TaHF$_{3}$ → TaF$_{3}$ + H (gas phase) by r²SCAN-D4//ωB97X-D3(BJ) (remark: not checked against measurements) → bond dissociation energy D_0 2.76 eV
am-Ga$_{2}$O$_{3}$, O atom (neighbours Ga at 1.86 Å (which has 4 O), Ga at 1.87 Å (5 O), Ga at 1.93 Å (5 O)), defect-free, quenched sample 4 by HSE06 ΔSCF on r²SCAN geometries (remark: not checked against measurements; a learned potential made the glass) → O 1s core-level shift (CLS) from the mean O binding energy in the pristine film 0.12 eV
a single Cu adatom on Cu(100) with Zn in a quarter of its top layer by r²SCAN+rVV10 (remark: the added element's arrangement is assumed) → d$_{min}$(adatom–Cu) at the lowest-energy adsorption site 2.38 Å, adatom height at the lowest-energy site, relative to the outermost atom of the clean surface 1.54 Å, Bader charge at the lowest-energy site -0.06 e, size of the adatom's Hirshfeld spin moment at its lowest-energy binding site 0.00 Bohr magnetons
rutile MgF$_{2}$ in P4$_{2}$/mnm, tantalum at the magnesium position (Ta$_{\mathrm{Mg}}$) by DD-RSH-CAM → distance between Ta and its nearest neighbor F in the +3 charge state 1.90 Å, magnitude of the Ta displacement from its lattice site for defect charge +3 0.51 Å, distance between Ta and its nearest neighbor F in the +2 charge state 1.92 Å, magnitude of the Ta displacement from its lattice site for defect charge +2 0.00 Å, distance between Ta and its nearest neighbor F in the +1 charge state 2.04 Å, magnitude of the Ta displacement from its lattice site for defect charge +1 0.00 Å
CH$_{3}$CH$_{2}$CH$_{3}$* -> CH$_{3}$CH$_{2}$CH$_{2}$* + H* on RhSi(011) with the MnP structure, Si-terminated, in the b < a < c setting by harmonic transition-state theory on r²SCAN+rVV10//rev-vdW-DF2 (remark: the same calculation in rev-vdW-DF2 missed its lab check on barriers) → log10 k$_{f}$(200 °C) in s⁻¹ 1.0, log10 k$_{f}$(300 °C) in s⁻¹ 2.8, log10 k$_{f}$(400 °C) in s⁻¹ 4.1, log10 of the reverse rate constant in s⁻¹ at 300 °C, per site at unit coverages 0.1, log10 of the reaction probability per gas-surface collision at 300 °C -8.9
Ge, silicon at an interstitial site (Si$_{\mathrm{i}}$), charge +2, no free-carrier scattering, 1e20 defects/cm³ by HSE06 (partly with r²SCAN force constants) + T-matrix and Boltzmann transport (remark: the same calculation in r2SCAN missed its lab check on dopants that give free carriers; from a small supercell, whose images affect the defect strongly) → lattice thermal conductivity at 300 K with defect scattering from force-constant changes only (defect mass neglected) 48.3 W/(m K)
Pt(OAc)(g) + e⁻ → Pt(g) + OAc⁻(g) by B2GP-PLYP-D3(BJ)//ωB97X-D3(BJ) (remark: not checked against measurements; a ground state's spin is unsure) → thermochemical threshold at 0 K -0.24 eV
gaseous NbI5 in the saturated vapor over solid Nb2I10, molecular crystal, space group P-1, 1 formula unit per primitive cell by r²SCAN-D4//rev-vdW-DF2 (remark: the same calculation in rev-vdW-DF2 missed its lab check on differences between like compounds; melting and decomposition are ignored; the crystal's vibrations may need more k-points) → mole fraction at the temperature giving a vapor pressure of 1 Torr 1